DFT results

Formula	Functional	Result
adsorbed cyclo[CCHCHCHCH] on the Al-terminated NiAl(100) surface	rev-vdW-DF2	shortest bond from adsorbate C to surface Al 2.01 Å; longest C-C bond length within the adsorbate 1.45 Å; longest C-H bond length within the adsorbate 1.10 Å
CH₃N(CH₃)CH₂CH₂NCH on Al-terminated Ni₂Al₃(10-11)	rev-vdW-DF2	shortest bond from adsorbate C to surface Al 2.01 Å; shortest bond from adsorbate N to surface Al 1.95 Å; longest C-N bond length within the adsorbate 1.51 Å; C-C bond length within the adsorbate 1.53 Å